Calculated properties

triclinic ScGaGeSiO7 (space group No. 1), (001) biaxial strain, ε = -2%; DFT (PBEsol); V/N 11 Å^3/atom